First-principles data

With r2SCAN+rVV10, we obtain for the coincidence interface of Si-terminated CoSi2(111) with Ru(0001) (7:13 coincidence cell, rotation angle 5.2°, Ru strained by 2% and 2%) (remark: the same calculation in r2SCAN missed its lab check; an idealized interface) a work of adhesion of 4.47 J m⁻².

Calculations on the fcc Cu(111) / 7 atomic planes of Ta-terminated rock-salt TaN(111) / 4 atomic planes of hcp Ru(0001) / fcc Cu(111) junction (listed from the bottom up, matched at 13:9:12:13 surface cells, strained by up to 1.6%, each crystal's close-packed rows turned from the last one's by 14° then 30° then 16°, the two leads aligned) with r2SCAN meta-GGA (remark: this method missed its lab check; an idealized interface; a lower structure may exist) yield an interfacial work of adhesion between TaN and the underlying Cu of 4.03 J m⁻², a work of adhesion (between the TaN and the Ru) of 5.94 J/m² and a W$_{ad}$ (Ru/upper Cu) of 3.31 J m⁻².

Calculations on the hcp Ru(0001) / Pmmn Cu3Al(100) junction (stack given from the bottom up, 4/1 in-plane cell matching, maximum strain 2.6%, parallel close-packed rows) with RPBE (remark: the same calculation in r2SCAN missed its lab check; an idealized interface) yield a work of adhesion between the lower Ru and the upper Cu$_{3}$Al of 3.19 J m⁻².

With r2SCAN meta-GGA, we obtain for the hcp Ti(0001) / Al-terminated θ-CuAl2(110) junction (stack given from the bottom up, 3/1 in-plane cell matching, maximum strain 3%, parallel close-packed rows) (remark: this method missed its lab check; an idealized interface) a work of adhesion between the lower Ti and the upper CuAl$_{2}$ of 3.44 J m⁻².

With r2SCAN meta-GGA, we obtain for the coincidence interface of Mo(001) with TiN(001) (domain-matched at 8:9 surface unit cells, 45° twist, TiN carrying strains of -0.7% and -0.7%) (remark: this method missed its lab check; an idealized interface; a lower structure may exist) a work of adhesion of 2.26 J m⁻² and a work of separation W$_{sep}$ without interfacial atom transfer of 2.38 J m⁻².

With r2SCAN meta-GGA, we obtain for the stack of N-terminated rock-salt TiN(111) (bottom) and fcc Al(111) (top) (layers bottom-up, max. strain 3%, close-packed directions parallel) (remark: this method missed its lab check; an idealized interface) an Al-on-TiN work of adhesion of 4.69 J m⁻².

Calculations on the rock-salt TiC(001) / bcc W(110) junction (lower crystal first, 5:7 ratio of surface cells, max. strain 1.8%, 9° between close-packed directions of adjacent crystals) with DFT (PBEsol) (remark: the same calculation in r2SCAN missed its lab check; an idealized interface) yield a W-on-TiC work of adhesion of 4.01 J m⁻².

With r2SCAN meta-GGA, we obtain for the fcc Cu(001) / Si-terminated C11b MoSi2(001) junction (lower crystal first, 8:5 ratio of surface cells, max. strain 0.1%, 18° between close-packed directions of adjacent crystals) (remark: this method missed its lab check; an idealized interface; it has moments that may be an artifact) a work of adhesion between the lower Cu and the upper MoSi$_{2}$ of 2.93 J m⁻².

Calculations on the C40 NbSi2(0001) / 7 atomic planes of N-terminated rock-salt TiN(111) / C40 NbSi2(0001) junction (written from the bottom layer up, lattice-matched with 3:7:3 surface cells, strains up to 3.3%, close-packed rows misoriented by 17° at the lower interface and 17° at the upper) with DFT (PBEsol) (remark: the same calculation in r2SCAN missed its lab check; an idealized interface) yield a work of adhesion between TiN and upper NbSi$_{2}$ of 3.29 J m⁻².

Calculations on the bcc Mo(110)/C40 TaSi$_{2}$(0001) interface (lower crystal first, 11:4 ratio of surface cells, max. strain 2.2%, 11° between close-packed directions of adjacent crystals) with DFT (PBEsol) (remark: the same calculation in r2SCAN missed its lab check; an idealized interface) yield a work of adhesion between the lower Mo and the upper TaSi$_{2}$ of 4.65 J m⁻².

With RPBE, we obtain for the bcc/hcp Ta(110)/Ru(0001) heterointerface (lowest-energy arrangement of 3 small cells, stack read upward, surface cells matched 9:11, imposed strain up to 0.1%, close-packed-row misorientation 5°, two-plane interfacial mixing by random swaps of ~50% of those planes' atoms) (remark: the same calculation in r2SCAN missed its lab check; the mixing is imposed, and needn't be stable) a work of adhesion per unit area for Ru atop Ta, including the energy of reversing the intermixing of 5.05 J m⁻².

With r2SCAN meta-GGA, we obtain for the fcc Cu(111) / 11 atomic planes of Ta-terminated WC-type TaN(0001) / fcc Cu(111) junction (listed from the bottom up, matched at 4:3:4 surface cells, strained by up to 0.4%, each crystal's close-packed rows turned from the last one's by 30° then 30°, the two leads aligned) (remark: this method missed its lab check; an idealized interface; it has moments that may be an artifact) a thermodynamic work of adhesion, upper copper on TaN of 3.85 J m⁻².

With rev-vdW-DF2, we obtain for the bcc Mo(110) / one sheet of graphene / bcc Mo(110) junction (stack given bottom to top, 6:8:6 coincidence cells, strain up to 2.3%, sequential in-plane rotations 7° then 7° of the close-packed rows relative to the layer below, sheet referenced to its zigzag rows) (remark: the same calculation in r2SCAN missed its lab check; an idealized interface; a layer is distorted or partly rebuilt) a work of adhesion (between the graphene and the upper Mo) of 1.32 J/m².

Calculations on the fcc Cu(111) / Ir2Si-terminated MnP-type IrSi(101) junction (lower crystal first, 10:2 ratio of surface cells, max. strain 2.2%, 7° between close-packed directions of adjacent crystals) with r2SCAN meta-GGA (remark: this method missed its lab check; an idealized interface) yield a work of adhesion between the lower Cu and the upper IrSi of 2.92 J m⁻².

Calculations on the coincidence interface of RuAl(110) with Ti-terminated TiN(111) (domain-matched at 13:21 surface unit cells, 11.3° twist, TiN carrying strains of 1.7% and -1.2%) with r2SCAN meta-GGA (remark: this method missed its lab check; an idealized interface) yield a work of adhesion of 4.70 J m⁻².

With DFT (PBEsol), we obtain for the B20 CoSi(001) / 4 atomic planes of bcc Ta(110) / B20 CoSi(001) junction (written from the bottom layer up, lattice-matched with 5:12:5 surface cells, strains up to 3.2%, close-packed rows misoriented by 8° at the lower interface and 8° at the upper) (remark: the same calculation in r2SCAN missed its lab check; an idealized interface) a work of adhesion W$_{ad}$ between the Ta layer and the top CoSi layer of 4.17 J m⁻².

With RPBE, we obtain for the fcc Al(111) / L12 Al3Sc(111) junction (stack given from the bottom up, 4/1 in-plane cell matching, maximum strain 1.2%, parallel close-packed rows) (remark: the same calculation in r2SCAN missed its lab check; an idealized interface) a work of adhesion between the lower Al and the upper Al$_{3}$Sc of 1.70 J m⁻².

With DFT (PBEsol), we obtain for the hcp Ru(0001)/fcc Al(111) interface (layers bottom-up, max. strain 2.2%, close-packed directions parallel) (remark: the same calculation in r2SCAN missed its lab check; an idealized interface) a work of adhesion between lower Ru and upper Al of 5.00 J m⁻².

Calculations on the hcp Ru(0001) / 15 atomic planes of Ta-terminated rock-salt TaN(111) / hcp Ru(0001) junction (listed from the bottom up, matched at 4:3:4 surface cells, strained by up to 0.3%, each crystal's close-packed rows turned from the last one's by 30° then 30°) with DFT (PBEsol) (remark: the same calculation in r2SCAN missed its lab check; an idealized interface; a lower structure may exist) yield a thermodynamic work of adhesion, upper ruthenium on TaN of 6.05 J m⁻².

With RPBE, we obtain for the bcc Mo(110) / Ca-terminated CrB-type CaSi(010) junction (lower crystal first, 15:6 ratio of surface cells, max. strain 0.5%, 19° between close-packed directions of adjacent crystals) (remark: the same calculation in r2SCAN missed its lab check; an idealized interface; a lower structure may exist) a work of adhesion between the lower Mo and the upper CaSi of 1.26 J m⁻².

With RPBE, we obtain for the stack of N-terminated rock-salt TaN(111) (bottom) and fcc Rh(111) (top) (lower crystal first, 3:4 ratio of surface cells, max. strain 0.1%, 30° between close-packed directions of adjacent crystals) (remark: the same calculation in r2SCAN missed its lab check; an idealized interface; a lower structure may exist) a Rh-on-TaN work of adhesion of 0.66 J m⁻².

Calculations on the coincidence interface of Cu(111) with O-terminated α-quartz SiO2(0001) (matched at 4:1 surface cells, rotated by 0°, SiO2 strained by 2.8% and 2.8%) with RPBE (remark: the same calculation in r2SCAN missed its lab check; an idealized interface; the bare oxygen-rich face may have a lower form; the clean interface may be only metastable) yield a work of adhesion of 2.77 J m⁻² and a work of separation W$_{sep}$ without interfacial atom transfer of 3.13 J m⁻².

With r2SCAN meta-GGA, we obtain for the Al-terminated θ-CuAl2(110) / 2 atomic planes of rock-salt TiN(001) / Al-terminated θ-CuAl2(110) junction (written from the bottom layer up, lattice-matched with 5:12:5 surface cells, strains up to 2.8%, close-packed rows misoriented by 16° at the lower interface and 16° at the upper) (remark: this method missed its lab check; an idealized interface) a work of adhesion between TiN and upper CuAl$_{2}$ of 1.09 J m⁻².

With RPBE, we obtain for the C40 VSi2(0001) / 7 atomic planes of N-terminated rock-salt TiN(111) / C40 VSi2(0001) junction (written from the bottom layer up, lattice-matched with 3:7:3 surface cells, strains up to 0.6%, close-packed rows misoriented by 18° at the lower interface and 18° at the upper) (remark: the same calculation in r2SCAN missed its lab check; an idealized interface; a lower structure may exist) a work of adhesion between TiN and upper VSi$_{2}$ of 2.06 J m⁻².

With r2SCAN meta-GGA, we obtain for MnP-type PtSi(010) on both sides of 7 atomic planes of N-terminated rock-salt TiN(111) (written from the bottom layer up, lattice-matched with 3:13:3 surface cells, strains up to 2.8%, close-packed rows misoriented by 1° at the lower interface and 1° at the upper) (remark: this method missed its lab check; an idealized interface; a lower structure may exist) a work of adhesion between TiN and upper PtSi of 2.20 J m⁻².

With RPBE, we obtain for the bcc Mo(110) / Al3-terminated C15 Al2Ca(111) junction (stack given from the bottom up, 12/3 in-plane cell matching, maximum strain 2.6%, parallel close-packed rows) (remark: the same calculation in r2SCAN missed its lab check; an idealized interface) a work of adhesion between the lower Mo and the upper Al$_{2}$Ca of 3.18 J m⁻².

Calculations on the fcc Rh(111)/TiN(111)/fcc Rh(111) junction with 15 atomic layers of N-terminated rock-salt TiN (layers named in order from the bottom, domain matching 9:7:9 in surface cells, strain within 1.2%, close-packed rows offset in azimuth by 19° then 19° relative to the preceding layer, one lead twinned relative to the other) with RPBE (remark: the same calculation in r2SCAN missed its lab check; an idealized interface) yield a thermodynamic work of adhesion, upper rhodium on TiN of 1.25 J m⁻².

Calculations on the MnP-type NiSi(010) / CsCl-type NiAl(110) junction (lower crystal first, 3:8 ratio of surface cells, max. strain 2.8%, 6° between close-packed directions of adjacent crystals) with RPBE (remark: the same calculation in r2SCAN missed its lab check; an idealized interface; a lower structure may exist) yield a NiAl-on-NiSi work of adhesion of 2.05 J m⁻².

Calculations on the Ti(0001)/RuAl(110) junction between hcp Ti and CsCl-type RuAl (lower crystal first, 10:6 ratio of surface cells, max. strain 0.8%, 19° between close-packed directions of adjacent crystals) with r2SCAN meta-GGA (remark: this method missed its lab check; an idealized interface) yield a work of adhesion between the lower Ti and the upper RuAl of 4.54 J m⁻².

With DFT (PBEsol), we obtain for the hcp/hcp Ti/Ru (0001) heterointerface (lower crystal first, 13:16 ratio of surface cells, max. strain 1.1%, 14° between close-packed directions of adjacent crystals) (remark: the same calculation in r2SCAN missed its lab check; an idealized interface) a work of adhesion between lower Ti and upper Ru of 5.29 J m⁻².

With r2SCAN meta-GGA, we obtain for the fcc Rh(111)/FeB-type TiSi(010) interface (lower crystal first, 15:3 ratio of surface cells, max. strain 1.9%, 8° between close-packed directions of adjacent crystals) (remark: this method missed its lab check; an idealized interface; it has moments that may be an artifact; a lower structure may exist) a work of adhesion between the lower Rh and the upper TiSi of 4.51 J m⁻².

Calculations on Mo(110) under a methylated silica monolayer that faces it with 4 hydroxyl groups per Si8O12 cell (a model of a low-k dielectric) with RPA (remark: not checked against measurements; an idealized interface; sensitive to the k-points) yield a work of adhesion of 0.253 J m⁻².